Computed values

TiVCo2Si2 [Pmc21], +2.4% uniaxial strain along [001] | PET-OMat-S (machine-learned potential) | cell volume per atom 13 Å3/atom
WHfN$_2$ [P-6, no. 174], (0001) plane strained biaxially by +1.5% | PET-MAD-S 1.6 (machine-learned potential) | cell volume per atom 12 Å3/atom
CuInO [C2/c, no. 15], external pressure of 2.5 GPa | GGA-PBEsol | cell volume per atom 17 Å3/atom
Hf$_2$InSc$_2$N$_5$ [R-3m, no. 166] | r²SCAN | cell volume per atom 13 Å3/atom